Computed values

Compound; Space group; System; Theory; Remark; Highest optical phonon frequency at Γ [cm-1]
Zr2Ni3; Cmce; -; HSE06; without LO-TO splitting; 349
Ga4AlAs5; I-4; -; MACE-MPA-0 (machine-learned potential); without LO-TO splitting; 325
Hg2PoTe; No. 123; uniaxial strain ∥ [110]: +2%; PET-MAD-S 1.6 (machine-learned potential); without LO-TO splitting; 116
Mn2Ti2CSi2; No. 139; -; HSE06; "doubtful; without LO-TO splitting"; 796
CeIrCoSi2; I-4m2; -; MACE-MPA-0 (machine-learned potential); without LO-TO splitting; 382
Nb11V; No. 65; -; PBEsol; without LO-TO splitting; 228
LiHg2AlSe4; I-4; -; PET-OMat-S+D3(BJ) (machine-learned potential); without LO-TO splitting; 384
LuCoC2; P4/nmm; -; PBEsol; without LO-TO splitting; 1156